{"compound": "Al3 Np1", "space_group": "Pm3̄m, cubic", "method": "r2SCAN", "number of 6d electrons per neptunium atom in filled states": 3.4, "centre of gravity of the occupied Np 6d states with respect to the Fermi energy [eV]": -2.60, "number of 5f electrons per neptunium atom in filled states": 4.0, "centre of gravity of the occupied Np 5f states with respect to the Fermi energy [eV]": -1.08, "number of 3p electrons per aluminum atom in filled states": 1.8, "centre of gravity of the occupied Al 3p states with respect to the Fermi energy [eV]": -2.84}
{"compound": "O6 Pb2 Pt1 Sr1", "space_group": "P2₁/c, monoclinic", "method": "r2SCAN", "number of 2p electrons per oxygen atom in filled states": 4.9, "centre of gravity of the occupied O 2p states with respect to the Fermi energy [eV]": -3.55}
{"compound": "Au6 Ba1 Ge3", "space_group": "R3, rhombohedral", "method": "r2SCAN", "number of 4p electrons per germanium atom in filled states": 3.0, "centre of gravity of the occupied Ge 4p states with respect to the Fermi energy [eV]": -3.65}
{"compound": "La4Zn2Ga", "space_group": "R-3m", "method": "r2SCAN", "number of 4s electrons per gallium atom in filled states": 1.3, "centre of gravity of the occupied Ga 4s states with respect to the Fermi energy [eV]": -5.84, "number of 4p electrons per gallium atom in filled states": 2.1, "centre of gravity of the occupied Ga 4p states with respect to the Fermi energy [eV]": -1.40}
{"compound": "Ir1 La1 Sb1", "space_group": "I4₁md, tetragonal", "method": "r²SCAN+rVV10", "number of 5d electrons per lanthanum atom in filled states": 2.0, "centre of gravity of the occupied La 5d states with respect to the Fermi energy [eV]": -2.60, "number of 4f electrons per lanthanum atom in filled states": 0.2, "centre of gravity of the occupied La 4f states with respect to the Fermi energy [eV]": -1.56, "number of 5d electrons per iridium atom in filled states": 8.2, "centre of gravity of the occupied Ir 5d states with respect to the Fermi energy [eV]": -2.27}
{"compound": "Au1 Hf1 Mo1 Zr1", "space_group": "P4mm, tetragonal", "method": "r2SCAN", "number of 5d electrons per hafnium atom in filled states": 3.0, "centre of gravity of the occupied Hf 5d states with respect to the Fermi energy [eV]": -2.19, "number of 4d electrons per zirconium atom in filled states": 3.0, "centre of gravity of the occupied Zr 4d states with respect to the Fermi energy [eV]": -2.02, "number of 4d electrons per molybdenum atom in filled states": 5.5, "centre of gravity of the occupied Mo 4d states with respect to the Fermi energy [eV]": -1.64}
{"compound": "Ga1 In1 La2 Pd4", "space_group": "P3̄m1, trigonal", "method": "r2SCAN", "number of 5d electrons per lanthanum atom in filled states": 2.0, "centre of gravity of the occupied La 5d states with respect to the Fermi energy [eV]": -2.51, "number of 4f electrons per lanthanum atom in filled states": 0.2, "centre of gravity of the occupied La 4f states with respect to the Fermi energy [eV]": -2.40, "number of 4d electrons per palladium atom in filled states": 9.3, "centre of gravity of the occupied Pd 4d states with respect to the Fermi energy [eV]": -3.27}
{"compound": "Ac2CoMnO6", "space_group": "Fm-3m", "method": "r²SCAN+U", "number of 3d electrons per cobalt atom in filled states": 7.1, "occupied Co 3d band center relative to the valence band maximum [eV]": -2.91, "number of 3d electrons per manganese atom in filled states": 4.8, "occupied Mn 3d band center relative to the valence band maximum [eV]": -4.32, "number of 6d electrons per actinium atom in filled states": 1.0, "occupied Ac 6d band center relative to the valence band maximum [eV]": -3.46}
{"compound": "Er1 Pt1 Zn1", "space_group": "Pnma, orthorhombic", "method": "r2SCAN", "number of 5d electrons per erbium atom in filled states": 2.3, "centre of gravity of the occupied Er 5d states with respect to the Fermi energy [eV]": -2.95, "number of 5d electrons per platinum atom in filled states": 9.1, "centre of gravity of the occupied Pt 5d states with respect to the Fermi energy [eV]": -3.68, "number of 3d electrons per zinc atom in filled states": 10, "centre of gravity of the occupied Zn 3d states with respect to the Fermi energy [eV]": -7.38}
{"compound": "As2 N1 Pt1 Sr6", "space_group": "P2₁/c, monoclinic", "method": "r²SCAN+rVV10", "number of 5d electrons per platinum atom in filled states": 9.6, "occupied Pt 5d band center relative to the valence band maximum [eV]": -3.01, "number of 4s electrons per arsenic atom in filled states": 1.8, "occupied As 4s band center relative to the valence band maximum [eV]": -10.34, "number of 4p electrons per arsenic atom in filled states": 4.8, "occupied As 4p band center relative to the valence band maximum [eV]": -2.23}
{"compound": "Ca5Y7Al16Cr2Si2O48", "space_group": "P1", "method": "r²SCAN+U", "number of 3p electrons per silicon atom in filled states": 0.9, "occupied Si 3p band center relative to the valence band maximum [eV]": -4.67, "number of 2p electrons per oxygen atom in filled states": 5.1, "occupied O 2p band center relative to the valence band maximum [eV]": -2.54}
{"compound": "La3 Mn4 O24 Sr5 W4", "space_group": "P1, triclinic", "method": "r²SCAN+U", "number of 5d electrons per tungsten atom in filled states": 3.2, "occupied W 5d band center relative to the valence band maximum [eV]": -5.65, "number of 2p electrons per oxygen atom in filled states": 5.0, "occupied O 2p band center relative to the valence band maximum [eV]": -4.38}
{"compound": "C12H4F6", "space_group": "C2/c", "method": "r²SCAN+rVV10", "number of 2p electrons per carbon atom in filled states": 2.6, "occupied C 2p band center relative to the valence band maximum [eV]": -5.24, "number of 1s electrons per hydrogen atom in filled states": 0.7, "occupied H 1s band center relative to the valence band maximum [eV]": -6.07, "number of 2p electrons per fluorine atom in filled states": 5.3, "occupied F 2p band center relative to the valence band maximum [eV]": -5.90}
{"compound": "Ca1 Ni1 Ru1", "space_group": "Imma, orthorhombic", "method": "r2SCAN", "number of 3d electrons per nickel atom in filled states": 8.9, "centre of gravity of the occupied Ni 3d states with respect to the Fermi energy [eV]": -1.85, "number of 4d electrons per ruthenium atom in filled states": 7.6, "centre of gravity of the occupied Ru 4d states with respect to the Fermi energy [eV]": -2.37}
{"compound": "Au1 Ca8 Sb5", "space_group": "I4̄, tetragonal", "method": "r²SCAN+rVV10", "number of 5d electrons per gold atom in filled states": 9.9, "occupied Au 5d band center relative to the valence band maximum [eV]": -4.16, "number of 5s electrons per antimony atom in filled states": 1.8, "occupied Sb 5s band center relative to the valence band maximum [eV]": -8.38, "number of 5p electrons per antimony atom in filled states": 4.9, "occupied Sb 5p band center relative to the valence band maximum [eV]": -1.45}
{"compound": "C₉H₉NO₂S", "space_group": "P1̄, triclinic", "method": "r²SCAN+rVV10", "number of 2p electrons per nitrogen atom in filled states": 3.5, "occupied N 2p band center relative to the valence band maximum [eV]": -2.13, "number of 3p electrons per sulfur atom in filled states": 1.6, "occupied S 3p band center relative to the valence band maximum [eV]": -6.05}
{"compound": "VCr2B2", "space_group": "P4/mbm", "method": "r2SCAN", "number of 3d electrons per vanadium atom in filled states": 3.8, "centre of gravity of the occupied V 3d states with respect to the Fermi energy [eV]": -2.64, "number of 3d electrons per chromium atom in filled states": 5.2, "centre of gravity of the occupied Cr 3d states with respect to the Fermi energy [eV]": -2.85, "number of 2p electrons per boron atom in filled states": 2.6, "centre of gravity of the occupied B 2p states with respect to the Fermi energy [eV]": -4.68}
{"compound": "Er3 K3 S8 Sn1", "space_group": "R3̄m, rhombohedral", "method": "r²SCAN+rVV10", "number of 3p electrons per potassium atom in filled states": 6.0, "occupied K 3p band center relative to the valence band maximum [eV]": -12.74, "number of 5d electrons per erbium atom in filled states": 1.8, "number of 5s electrons per tin atom in filled states": 1.1, "occupied Sn 5s band center relative to the valence band maximum [eV]": -7.27, "number of 5p electrons per tin atom in filled states": 1.9}
{"compound": "Gd5Pt2In4", "space_group": "Pbam", "method": "r2SCAN", "number of 5d electrons per gadolinium atom in filled states": 2.1, "centre of gravity of the occupied Gd 5d states with respect to the Fermi energy [eV]": -2.27, "number of 4f electrons per gadolinium atom in filled states": 7.0, "centre of gravity of the occupied Gd 4f states with respect to the Fermi energy [eV]": -5.42, "number of 5d electrons per platinum atom in filled states": 8.9, "centre of gravity of the occupied Pt 5d states with respect to the Fermi energy [eV]": -3.55}
{"compound": "moschelite (mercurous iodide)", "space_group": "I4/mmm, tetragonal", "method": "r²SCAN+rVV10", "number of 5d electrons per mercury atom in filled states": 10, "occupied Hg 5d band center relative to the valence band maximum [eV]": -5.81, "number of 5p electrons per iodine atom in filled states": 5.5, "occupied I 5p band center relative to the valence band maximum [eV]": -1.62}
{"compound": "Cs2RbCr2Cl7", "space_group": "I4/mmm", "method": "r²SCAN+U+rVV10", "number of 3p electrons per chlorine atom in filled states": 5.6, "centre of gravity of the occupied Cl 3p states with respect to the Fermi energy [eV]": -4.17}
{"compound": "Cs1 F6 Hg1 K1", "space_group": "P3m1, trigonal", "method": "r2SCAN", "number of 2p electrons per fluorine atom in filled states": 5.6, "occupied F 2p band center relative to the valence band maximum [eV]": -1.69}
{"compound": "Rh3 Ru1 Zr4", "space_group": "I4/mmm, tetragonal", "method": "r2SCAN", "number of 4d electrons per zirconium atom in filled states": 2.9, "centre of gravity of the occupied Zr 4d states with respect to the Fermi energy [eV]": -3.07, "number of 4d electrons per ruthenium atom in filled states": 7.4, "centre of gravity of the occupied Ru 4d states with respect to the Fermi energy [eV]": -2.86, "number of 4d electrons per rhodium atom in filled states": 8.3, "centre of gravity of the occupied Rh 4d states with respect to the Fermi energy [eV]": -3.30}
{"compound": "In1 Sc3 Se1", "space_group": "P2₁/m, monoclinic", "method": "r2SCAN", "number of 3d electrons per scandium atom in filled states": 1.9, "centre of gravity of the occupied Sc 3d states with respect to the Fermi energy [eV]": -1.64, "number of 5s electrons per indium atom in filled states": 1.2, "centre of gravity of the occupied In 5s states with respect to the Fermi energy [eV]": -5.79, "number of 5p electrons per indium atom in filled states": 2.6, "centre of gravity of the occupied In 5p states with respect to the Fermi energy [eV]": -2.07}